First-principles data

ordered BeHgS0.5Te1.5 (space group Pmm2) (-2% biaxial strain in the (001) plane) was studied in optB86b-vdW (remark: doubtful: the gap is so narrow that the bands may be crossed or inverted), where its calculated lowest direct bandgap equals 0.037 eV.
Within PET-OMat-S (machine-learned potential), Pt8Ag (space group I4/mmm) (remark: without LO-TO splitting) is found to have a top zone-centre optical mode of 179 cm⁻¹.
Within BEEF-vdW, Sn2CGe (space group Fmm2) is found to have a N(E) within ~0.2 eV of EF of 0.328 states/eV per atom and a ⟨vF⟩ of 7.240 10⁵ m/s.
W2CuGa (space group Pmmm) was studied in DFT-PBEsol, where its N(E) within ~0.2 eV of EF equals 0.513 states/eV per atom, its ħω_p (directional average) equals 6.143 eV and its orientationally averaged ρλ figure of merit equals 8.883 10⁻¹⁶ Ω m².
ScIn2AlN4 (space group I-4) was studied in AM05, where its directionally averaged hole effective mass (harmonic mean) equals 3.422 m₀.
Within DFT-PBEsol, TiCu2Pt (space group P4mm) is found to have an atomic volume of 13.4 Å^3/atom.
Within DFT-PBEsol, Ti2V3CN4 (space group P-6m2) (remark: without LO-TO splitting) is found to have a top zone-centre optical mode of 687 cm⁻¹.
Within DFT-HSE06, In2Al5As7 (space group R3m) is found to have a calculated lowest direct bandgap of 1.737 eV.
strontium scandate (SrSc2O4) (space group C2/m) was studied in HSE06+BSE, where its electron–hole binding energy of the lowest direct excitonic state equals 1.016 eV, its energy of the first bright exciton equals 4.338 eV and its 589 nm refractive index with excitonic contributions included equals 2.010.
ScZr4Al (space group Cmmm) was studied in DFT-HSE06, where its N(E) within ~0.2 eV of EF equals 0.756 states/eV per atom.
Within DFT-PBEsol, silver metaborate (AgBO2) (space group C2/m) is found to have an electron effective mass m* of 0.72 m₀.
Within r2SCAN+D4+SOC, KAcTe2 (space group P63/mmc) is found to have an E_form of -1.75 eV atom⁻¹.